Simulation summary

[HSE06] Pca21-phase Hf0.5Zr0.5O2 with aluminum on 6.25% of its cation sites, 1.56% of its O sites vacant to compensate and a further 3.12% vacant without compensation, stress-free, Hf15Zr15Al2O61 SQS supercell, one configuration (remark: not checked against measurements): mean strain-clamped static permittivity, electronic plus ionic = 24.3, direction-averaged optical permittivity = 4.78, static dielectric tensor component ε11 at fixed strain, with 1 along the long axis a = 20.7, strain-clamped static dielectric constant εbb = 25.6, εc at fixed strain (static, polar axis) = 26.5
[r²SCAN] InP, Ti_In, most favourable atomic arrangement for each defect charge: lowest principal value of the force dipole tensor at defect charge q = 0 (positive when it dilates the crystal) = -2.9 eV, intermediate principal elastic dipole component, charge 0 (sign convention: positive = expansive) = -2.9 eV, largest principal value of the elastic dipole tensor in charge state 0 (positive for lattice expansion) = -1.8 eV
[scalar-relativistic ωB97M-V] single gas-phase pair of neutral Na and Os atoms, lowest electronic state found, relative to the separated-atom limit (remark: not checked against measurements): interatomic potential at 0.25 Å = 7966.3 eV, interatomic potential at 0.3 Å = 5074.5 eV, interatomic potential at 0.35 Å = 3387.5 eV, interatomic potential at 0.4 Å = 2356.3 eV, interatomic potential at 0.45 Å = 1686.1 eV, interatomic potential at 0.5 Å = 1224.7 eV
[scalar-relativistic r²SCAN] single gas-phase pair of neutral Mg and Mn atoms, lowest-lying electronic state obtained: HOMO energy at 0.15 Å = -6.63 eV, HOMO energy at 0.2 Å = -6.43 eV, HOMO energy at 0.25 Å = -6.63 eV, HOMO energy at 0.3 Å = -5.83 eV, HOMO energy at 0.35 Å = -4.35 eV, HOMO energy at 0.4 Å = -4.82 eV